{"compound": "cubic ordered NaBr₀.₇₅I₀.₂₅", "space_group": "No. 221", "method": "PBE0", "atomic volume [Å^3/atom]": 28.8}
{"compound": "Fe2Co4NiPtB4", "space_group": "Amm2", "method": "DFT (PBEsol)", "remark": "doubtful: the cell and its end members may not have kept one structure", "mixing energy relative to FeCo₂NiB₂ and FeCo₂PtB₂ in the Fmm2 structure [meV/atom]": -3.507}
{"compound": "tetragonal barium zinc silicide BaZn₃Si", "space_group": "No. 107", "method": "r2SCAN meta-GGA", "remark": "doubtful: two programs disagree under PBEsol", "atomic volume [Å^3/atom]": 21.0}
{"compound": "tetragonal intermetallic Ba₁₀CaLa", "space_group": "No. 139", "system": "+2% isotropic strain within the (100) plane", "method": "r2SCAN meta-GGA", "remark": "without LO-TO splitting", "highest-frequency Γ mode without LO–TO splitting [cm-1]": 109}
{"compound": "tetragonal TiHfCN", "space_group": "No. 99", "method": "r2SCAN meta-GGA", "formation energy per atom [eV/atom]": -1.50}
{"compound": "hexagonal RbBrF₂", "space_group": "No. 194", "system": "-1% isotropic strain within the (0001) plane", "method": "HSE06 hybrid DFT", "atomic volume [Å^3/atom]": 27.7}
{"compound": "CuGePTe", "space_group": "R3m", "method": "DFT (PBEsol)", "atomic volume [Å^3/atom]": 22.8}
{"compound": "monoclinic In₅GaAs₂Sb₄", "space_group": "No. 5", "system": "+1.5% isotropic strain within the (001) plane", "method": "HISS", "calculated smallest direct gap [eV]": 0.344, "energy relative to the unstrained structure [meV/atom]": 5.238, "average of the two in-plane principal stresses (tension taken as positive) [GPa]": 1.648}
{"compound": "BaMg2S3", "space_group": "P-3m1", "method": "DFT (PBEsol)", "atomic volume [Å^3/atom]": 21.7}
{"compound": "orthorhombic intermetallic La₄CuIn₃", "space_group": "No. 25", "system": "uniaxial [010] strain of +0.5%", "method": "r2SCAN meta-GGA", "remark": "without LO-TO splitting", "highest-frequency Γ mode without LO–TO splitting [cm-1]": 163}
{"compound": "BiScO2S", "space_group": "P4mm", "method": "DFT (PBEsol)", "formation energy per atom [eV/atom]": -2.06}
{"compound": "rhombohedral cadmium scandium indium oxide Cd₂ScIn₃O₈", "space_group": "No. 166", "method": "CAM-B3LYP", "remark": "doubtful: it includes the strain energy of another functional's geometry", "mixing energy relative to CdIn₂O₄ and CdSc₂O₄ in the Fd3̄m structure [meV/atom]": 14.84}
{"compound": "tetragonal intermetallic ScPt₂Cu", "space_group": "No. 139", "method": "PET-MAD-S 1.6 (machine-learned potential)", "atomic volume [Å^3/atom]": 15.2}
{"compound": "orthorhombic BeZn₃S₂Se₂", "space_group": "No. 38", "method": "PET-OMAD-S (machine-learned potential)", "formation energy per atom [eV/atom]": -0.77}
{"compound": "tetragonal magnesium lead selenide Mg₃PbSe₄", "space_group": "No. 121", "method": "DFT (PBEsol)", "atomic volume [Å^3/atom]": 28.9}
{"compound": "tetragonal MgCdSi₂P₄", "space_group": "No. 82", "method": "r2SCAN+D3(BJ)-ATM", "hole effective mass (harmonic mean over directions) [m0]": 0.371, "highest Γ-point phonon frequency of the simulation cell [cm-1]": 486.7, "mixing energy relative to CdSiP₂ and MgSiP₂ in the I4̄2d structure [meV/atom]": -2.024}